Simulation summary

- O dopant at the coincidence-site-lattice interface between Rh(111) and two stacked graphene sheets, 0.81 nm² per solute atom, 13:16 coincidence of surface unit cells, 13.9° in-plane rotation, strain in graphene of -1.6% and -1.6%: rev-vdW-DF2 (remark: not checked against measurements; an idealized interface, with no sites tried inside the graphene) solute trapping energy at the most stable trap site relative to an interstitial site in bulk Rh, negative if trapped -2.97 eV
- H at the Rh(111)/TiN(111) coincidence interface with Ti-terminated TiN, solute coverage 1 atom per 1.00 nm², 16:13 coincidence cell, 13.9° rotation, TiN strained -0.4% and -0.4%: DFT-r2SCAN (remark: not checked against measurements; an idealized interface, with no sites tried inside the TiN) solute trapping energy at the most stable trap site relative to an interstitial site in bulk Rh, negative if trapped -0.32 eV
- N segregated at the Σ3 (111)[1-10] symmetric tilt grain boundary in fcc Rh, 1 solute atom per 0.75 nm²: RPBE (remark: the same calculation in r2SCAN missed its lab check) solute trapping energy at the most stable trap site relative to an interstitial site in bulk Rh, negative if trapped 0.00 eV
- carbon at the coincidence-lattice interface of rhodium (111) with the oxygen-terminated (0001) face of α-quartz SiO$_{2}$, minimum-energy interstitial site, 1 solute atom/0.81 nm², supercell matching 13:4 surface cells, rotation θ = 13.9°, ε(SiO$_{2}$) = -1.5%, -1.5%: DFT-r2SCAN (remark: not checked against measurements; an idealized interface, with no sites tried inside the SiO2) segregation energy from interstitial solution in bulk rhodium (negative when the solute is bound) -0.79 eV
- coherent Rh(111)/Ru(0001) interface doped with O, one impurity atom per 0.75 nm², near-coincidence match of 1:1 surface cells, in-plane rotation 0°, misfit accommodated by straining the ruthenium -0.6% and -0.6%: DFT-r2SCAN (remark: not checked against measurements; an idealized interface, with no sites tried inside the Ru) solute trapping energy at the most stable trap site relative to an interstitial site in bulk Rh, negative if trapped -0.22 eV
- O at the coincidence interface of Rh(111) with N-terminated wurtzite AlN(000-1), one solute atom per 0.75 nm², matched at 4:3 surface cells, rotated by 30°, AlN strained by -0.1% and -0.1%: DFT-r2SCAN (remark: not checked against measurements; an idealized interface, with no sites tried inside the AlN) solute trapping energy at the most stable trap site relative to an interstitial site in bulk Rh, negative if trapped -1.32 eV
- O at the Rh(111)/TaN(0001) coincidence interface with N-terminated WC-type TaN, solute coverage 1 atom per 1.00 nm², 16:13 coincidence cell, 13.9° rotation, TaN strained 1.5% and 1.5%: DFT-PBEsol (remark: not checked against measurements; an idealized interface, with no sites tried inside the TaN) solute trapping energy at the most stable trap site relative to an interstitial site in bulk Rh, negative if trapped -1.31 eV
- Rh(111)/bcc Ta(110) CSL heterointerface containing N, one impurity atom per 0.75 nm², near-coincidence match of 6:5 surface cells, in-plane rotation 19.5°, misfit accommodated by straining the tantalum -0.4% and -2.4%: DFT-r2SCAN (remark: not checked against measurements; an idealized interface, with no sites tried inside the Ta) solute trapping energy at the most stable trap site relative to an interstitial site in bulk Rh, negative if trapped -3.54 eV